- Ru1 Sn1 (110) in No. 221, 13.6-Å-thick slab: GGA-PBEsol surface energy 1.2 J/m²
- In1 La1 Ni2 (10-10) in No. 166, 7.7-Å-thick slab: SevenNet-0 (machine-learned potential) surface energy 0.7 J/m²
- Ag1 Au2 Rh1 Sc4 (10-10) in No. 166, 5.4-Å-thick slab: HISS (remark: doubtful: it includes the strain energy of another functional's geometry) surface energy 1.4 J/m²
- La1 Mg1 Pd2 (10-10) in No. 166, 7.8-Å-thick slab: r²SCAN surface energy 1.1 J/m²
- Au1 Ni2 Sb2 Sn2 (10-11) in No. 166, 7.3-Å-thick slab: SevenNet-0 (machine-learned potential) surface energy 0.4 J/m²
- As1 C1 Nb1 Ti1 (11-20) in No. 164, 6.5-Å-thick slab: r²SCAN surface energy 2.3 J/m²
- ordered AlP0.4As0.2Sb0.4 (11-20) in No. 160, 4.1-Å-thick slab: HSE surface energy 0.5 J/m²
- Ag2 Ba1 Bi2 (100) in No. 129, 7.4-Å-thick slab: r2SCAN+SOC (remark: doubtful: it includes the strain energy of another functional's geometry) surface energy 0.5 J/m²
- Ir1 Nb2 Si2 (100) in No. 127, 9.2-Å-thick slab: GGA-PBEsol surface energy 2.6 J/m²
- CdCN2 in I-42d, (110) surface, 3.4 Å film: WC surface energy 0.3 J/m²
- Cl3 Rb1 Sr1 (001) in No. 62, 7.6-Å-thick slab: r2SCAN+SOC (remark: doubtful: it includes the strain energy of another functional's geometry) surface energy 0.3 J/m²
- Ag1 Ir1 Sc1 Zr1 (110) in No. 216, 4.7-Å-thick slab: r2SCAN+SOC surface energy 1.3 J/m²
- K3 Sb2 (110) in No. 15, 12.9-Å-thick slab: r²SCAN surface energy 0.2 J/m²
- Cu1 Mg3 Sc4 (110) in No. 123, 6.9-Å-thick slab: MACE-MPA-0 (machine-learned potential) surface energy 1.0 J/m²
- As1 K1 O6 Se1 (11-20) in No. 149, 4.8-Å-thick slab: MS-B86bl (remark: doubtful: it includes the strain energy of another functional's geometry) surface energy 0.2 J/m²
- Co1 Gd1 Si3 (100) in No. 107, 4.0-Å-thick slab: GGA-PBEsol surface energy 1.6 J/m²
- FeCoNi2 in P-3m1, (10-10) surface, 6.4 Å film: HISS (remark: doubtful: it includes the strain energy of another functional's geometry) surface energy 0.9 J/m²
- Au3 Hf2 Rh1 (110) in No. 99, 4.9-Å-thick slab: r2SCAN+SOC (remark: doubtful: it includes the strain energy of another functional's geometry) surface energy 1.5 J/m²
- O6 Sn1 Ta2 (010) in No. 12, 3.8-Å-thick slab: MACE-MPA-0 (machine-learned potential) surface energy 0.5 J/m²
- Rb2NaP in P63/mmc, (10-10) surface, 9.1 Å film: PET-OMAD-S (machine-learned potential) surface energy 0.3 J/m²
- Zr2CoSi in Pmc21, (010) surface, 5.3 Å film: SevenNet-l3i5 (machine-learned potential) surface energy 1.9 J/m²
- Cu1 Pt2 Sc4 Zn1 (11-20) in No. 166, 9.2-Å-thick slab: HSE (remark: doubtful: it includes the strain energy of another functional's geometry) surface energy 1.3 J/m²
- La2 P1 Sr1 (11-20) in No. 160, 8.1-Å-thick slab: r²SCAN surface energy 0.7 J/m²
- Ca1 Mg2 O8 P2 (10-11) in No. 147, 11.5-Å-thick slab: BEEF-vdW (remark: doubtful: it includes the strain energy of another functional's geometry) surface energy 0.6 J/m²